crystal & symmetry & system & theory & remark & result \\
\hline
ordered AlTe0.25Se0.25S0.5 & P3m1, trigonal & - & PBE+D3(BJ) & - & minimum optical phonon frequency ω_min at the Γ point (imaginary modes negative) 24.02 cm^-1 \\
Sc2YAlO6 & R3, rhombohedral & - & MACE-MPA-0 (machine-learned potential) & - & minimum optical phonon frequency ω_min at the Γ point (imaginary modes negative) 167.4 cm^-1 \\
ZrCrN2 & P-6m2, hexagonal & - & PET-OMat-S (machine-learned potential) & not the ground state & minimum optical phonon frequency ω_min at the Γ point (imaginary modes negative) 179.8 cm^-1 \\
Li2HCl & R-3m, rhombohedral & [1-100] axis strained uniaxially by +3% & PBEsol & - & minimum optical phonon frequency ω_min at the Γ point (imaginary modes negative) 188.3 cm^-1; ⟨ε∞⟩ 3.484 \\
ordered GaP0.75As0.25 & Amm2, orthorhombic & - & PBEsol & - & minimum optical phonon frequency ω_min at the Γ point (imaginary modes negative) 65.73 cm^-1 \\
LaLuO3 & P3m1, trigonal & [11-20] axis strained uniaxially by +0.75% & PET-OMat-S (machine-learned potential) & - & minimum optical phonon frequency ω_min at the Γ point (imaginary modes negative) 92.56 cm^-1 \\
Ta2NbC3 & Immm, orthorhombic & - & MACE-MPA-0 (machine-learned potential) & - & minimum optical phonon frequency ω_min at the Γ point (imaginary modes negative) 102.3 cm^-1 \\
AuCu2In & F-43m & - & SevenNet-l3i5 (machine-learned potential) & - & minimum optical phonon frequency ω_min at the Γ point (imaginary modes negative) 79.41 cm^-1 \\